Calculations on a surface Mo atom (bonded to 10 Mo, and to 2 C of the adsorbate; 0.1 Å above the adsorbate-free surface's top heavy atom; one of 3 alike) beside the adsorbed product of the step RuCp2 → Ru(C5H5)* + C5H5* on bare Mo(110) surface (adsorbed at a surface density of 0.89 × 10¹⁴ per cm²) with PBEsol ΔSCF on r2SCAN+rVV10 geometries (remark: its lab check passed, but had no case like this; the product may have lower forms) yield a core-level Mo 3d5/2 binding energy (from the Fermi level, calibrated to one measured line) of 227.81 eV and a core-level Mo 3d5/2 binding-energy shift (relative to the substrate's own line) of -0.09 eV.